DFT results

Formula; Space group; Case; Method; Result
trigonal VMnInBr6; #149; -; PBEsol; "mean density of states in a window of roughly ±0.2 eV centred on E_F 0.631 states/eV per atom; electron spin polarization in an energy window around E_F 99.97 %; polycrystalline shear modulus in the Voigt-Reuss-Hill approximation 8.94 GPa; isotropic Young's modulus in the Voigt–Reuss–Hill (VRH) scheme 22.93 GPa; elastic modulus C11 42.78 GPa; elastic modulus C12 18.11 GPa"
IrPdCuGa; F-43m; at 5 GPa; MS2; volume per atom 13 Å3/atom